First-principles data

With HSE06-D3//r2SCAN+rVV10, we obtain for SiMe3Cl adsorbed on 4H-SiC(000-1), with one H on each top C atom (associative (non-dissociative) adsorption at 1.02 nm⁻²) (remark: not checked against measurements) a binding energy to the surface (negative if bound) of -0.50 eV.
With RPBE//rev-vdW-DF2, we obtain for N2 on Al-terminated Ni2Al3(10-11) (remark: the same calculation in rev-vdW-DF2 missed its lab check) a ΔE_ads (negative for stable adsorption) of -0.41 eV and an energy of formation from NH3(g) and H2(g) of 1.20 eV.